formula	space group	case	method	CBM depth below vacuum [eV]
RaCa2As2	P-3m1	(11-20) surface, 7.3 Å film	HISS	2.7
Ta₂SnO₆(010) surface	C2/m, #12	7.7 Å film	r2SCAN+rVV10	2.9
Li₂HgSiSe₄(100) surface	I4̄2m, #121	8.6 Å film	LDA	4.4
T-yttrium niobate(101) surface	-	14.0 Å film	HSE12s	1.2
CsVSe₂(001) surface	C2/c, #15	5.3 Å film	r²SCAN	3.6
LiBeAs(112̄0) surface	P6₃mc, #186	9.6 Å film	PBEsol+D3(BJ)	3.1
SrScAgTe₃(010) surface	P2₁/m, #11	8.5 Å film	GGA-PBEsol	3.7
ZrSSe	P2/m, #10	atomically thin sheet, 2 layers	rVV10	5.5
Cs2NpBr6	Fm-3m	(111) surface, 12.7 Å film	PBEsol+SOC	4.5
BiIn₂GaS₆(010) surface	P2₁/m, #11	5.7 Å film	r²SCAN	4.4
Pb₃Sn₂STe₄(112̄0) surface	R3m, #160	8.9 Å film	LDA	3.9
In₂SiS₂Se	P1̄, #2	atomically thin sheet, 2 layers	r2SCAN-L	2.9
AuGaSe₂(101) surface	I4̄2m, #121	15.4 Å film	HISS	4.2
TiSe₂ (titanium diselenide)	Fd3̄m, #227	(001) slab, 5.0 Å film	GGA-PBEsol	5.2
ordered ZnS₀.₄Te₀.₆(100) surface	I4̄m2, #119	8.2 Å film	GGA-PBEsol	3.6
AgCu₂PSe₄(100) surface	I4̄2m, #121	11.4 Å film	HSE	4.1
InSbS	C2/m, #12	atomically thin sheet, 2 layers	LDA	4.1
BaI₄(100) surface	P1̄, #2	11.5 Å film	HSE12	4.3
Cs2PdS2	Immm	(010) surface, 11.0 Å film	HSE	2.8
RbSnCl3	P21/m	(001) surface, 7.8 Å film	HSE	1.5
AgCuAl₂S₄(100) surface	I4̄2m, #121	8.0 Å film	r²SCAN	4.9
GaAl4N5	Immm	(001) surface, 14.4 Å film	HISS	2.7
ScPS₄ (scandium thiophosphate)	P1̄, #2	atomically thin sheet, 1 layer	rVV10	4.8
ordered LiTe₀.₅S₁.₅(001) surface	P2₁/c, #14	3.8 Å film	GGA-PBEsol	4.0